Calculated properties

* monoclinic Mo4Zr4SiGe3 (No. 6): r²SCAN mean Si–neighbor distance (9 nearest neighbors) 2.699 Å, mean Ge–neighbor distance (9 nearest neighbors) 2.734 Å
* V3S4 (P63/m), Te substituting for S (4-fold site), 1 in 16: MACE-MPA-0 (machine-learned potential) substitution energy 1.38 eV
* monoclinic AlGa3InP4Sb (No. 6): HSE06 calculated bandgap energy 0.74 eV
* orthorhombic HgMg3Se4 (No. 31), Au replacing Hg (Au_Hg), 1/4 substitution: B1WC calculated largest gap near EF 1.322 eV, calculated gap between the highest occupied and lowest unoccupied levels 0.803 eV, net μ_spin per cell 1 Bohr magnetons, largest on-site spin moment 0.271 Bohr magnetons
* monoclinic TaSnO3 (No. 5): r²SCAN a-axis lattice constant 5.306 Å, lattice parameter b 9.180 Å, cell length c 7.047 Å, theoretical density 6.914 g cm⁻³, average nearest-neighbor distance 2.029 Å, conventional-cell β 103.3 °
* tetragonal AlIn4PAs4 (No. 119): HSE06 a-axis lattice constant 4.228 Å, cell length c 29.89 Å, theoretical density 5.079 g cm⁻³, average nearest-neighbor distance 2.569 Å, smallest interatomic separation 2.496 Å
* tetragonal AuRhMg2(110) slab (No. 123), t_film = 9.1 Å: GGA-PBEsol mean density of states in a window of roughly ±0.2 eV centred on EF 0.407 states/eV per atom
* CaAgGa4 (C2/m), (110) surface, 5.1 Å film: GGA-PBEsol (remark: doubtful) mean density of states in a window of roughly ±0.2 eV centred on EF 0.423 states/eV per atom
* triclinic SnIn14As11Sb2 (No. 1): r²SCAN calculated gap between the highest occupied and lowest unoccupied levels 0.000 eV
* monoclinic InLa2SrN (No. 10), Pb replacing In (Pb_In), 1/6 substitution: GGA-PBEsol mean density of states in a window of roughly ±0.4 eV centred on EF 0.556 states/eV per atom
* trigonal PdPt2LaSi2(11-20) slab (No. 164), t_film = 10.5 Å: HSEsol (remark: doubtful: it includes the strain energy of another functional's geometry) E_surf 1.64 J/m^2
* monoclinic Ir5Co3Ru4 (No. 5): TM mean density of states in a window of roughly ±0.4 eV centred on EF 1.095 states/eV per atom, spin polarization around the Fermi energy -7.83 %, largest on-site spin moment 1.148 Bohr magnetons
* L12-ordered Pt3Co(111) slab, t_film = 11.1 Å: MEAM (force field) E_surf 1.86 J/m^2
* Zn2CaSr3, (110) thin film, ~8 Å thick, outermost Ca replaced by Cd: HSE06 mean density of states in a window of roughly ±0.2 eV centred on EF 0.712 states/eV per atom
* In3Ga3PAs5 (Pm), neutral As vacancy (site 2 of 5), 24-atom cell, from the pure elements: GGA-PBEsol E_f 2.79 eV
* tetragonal HfNiAs2(100) slab (No. 129), t_film = 7.6 Å: HSE06 E_vac − EF 4.67 eV
* orthorhombic Tl2FrF7 (No. 65), neutral F vacancy (V_F) (5-fold site), 30-atom cell, μi = μi(pure element): PET-MAD-S 1.6 (machine-learned potential) E_f 3.06 eV
* monoclinic SnSbTe3 (No. 11), P replacing Sb (P_Sb), 1/8 substitution: r²SCAN mean density of states in a window of roughly ±0.4 eV centred on EF 0.387 states/eV per atom
* rhombohedral TiHfN2 (No. 166), neutral Hf on the Ti site (Hf_Ti), 28 atoms per supercell: MGGAC mean density of states in a window of roughly ±0.4 eV centred on EF 0.371 states/eV per atom
* trigonal Bi2NdLi3 (No. 164): PBEsol+SOC net magnetization 0.54 Bohr magnetons per atom
* orthorhombic Pd13Fe3 (No. 38), Ag replacing Pd (Ag_Pd) (site 3 of 7), 1/26 substitution: GGA-PBEsol mean density of states in a window of roughly ±0.4 eV centred on EF 0.944 states/eV per atom, spin polarization around the Fermi energy -35.74 %, largest on-site spin moment 3.317 Bohr magnetons
* Ti4Co5Ag (P4/mmm): GGA-PBEsol B0 186 GPa
* monoclinic SnHf5Sb2 (No. 15), In replacing Sn (In_Sn), 1/4 substitution: r²SCAN+D3(BJ)-ATM substitution energy 0.14 eV
* SnGeBi2Se5 (Cm), (010) surface, 11.6 Å film: HSE06 calculated bandgap energy 1.49 eV